DFT results

When the surface reaction SiH3SiH2_ads → SiH3_ads + SiH2_ads over Ru(10-15) is calculated with harmonic transition-state theory on r2SCAN+rVV10//rev-vdW-DF2 (remark: the same calculation in rev-vdW-DF2 missed its lab check on barriers; an adsorbate has partly split; a lower path, on which other bonds change too, may exist), the log10 of the forward rate constant in s⁻¹ (200 °C) is 9.0, the log10 of the forward rate constant in s⁻¹ (300 °C) is 9.7 and the log10 of the forward rate constant in s⁻¹ (400 °C) is 10.1.